{"compound": "bare Cu(111)", "system": "surface Cu atom (bonded to 9 Cu, and to Cl of the adsorbate; level with the adsorbate-free surface's top heavy atom; one of 2 alike) beside intact adsorbed CCl4, coverage 1.14 per nm²", "method": "r2SCAN ΔSCF on r2SCAN+rVV10 geometries", "remark": "its lab check passed, but had no case like this; at best metastable, as a reacted form is lower", "Cu 2p3/2 core-level binding energy (CLBE, Fermi-level reference, aligned to one measured peak) [eV]": 932.63, "ΔE_B(Cu 2p3/2) relative to the substrate line [eV]": -0.17, "initial-state contribution to the substrate-referenced copper 2p3/2 binding-energy shift [eV]": -0.26, "Cu 2p3/2 core-level shift from the substrate line (final-state part only) [eV]": 0.09}